r2SCAN+rVV10 predicts that a short-circuited TiN(111)/Hf₀.₅Zr₀.₅O₂(001)/TiN(111) capacitor with a polar Pca2_1 film and Ti-terminated electrodes (8 cation planes thick, ordered alloy, rock-salt TiN strained to fit the film, abrupt single-domain model, polarization counted from cubic fluorite, with Y in place of all the outermost cations and 1/2 O removed for each outermost cation at its top interface, polarized toward the top interface) (remark: not checked against measurements; the reference film became distorted at an interface) has an n-type Schottky barrier shift at the top interface with respect to the stoichiometric case of 0.12 eV.
r2SCAN+rVV10 gives a shorted capacitor of polar (Pca21) Hf0.5Zr0.5O2 (001) between W(110) electrodes (8 cation planes thick, ordered alloy, bcc W strained to fit the film, abrupt single-domain model, polarization counted from cubic fluorite, with 1/2 F added for each outermost cation at its top interface, polarized toward the top interface) (remark: not checked against measurements) an n-type Schottky barrier shift at the top interface with respect to the stoichiometric case of 0.13 eV.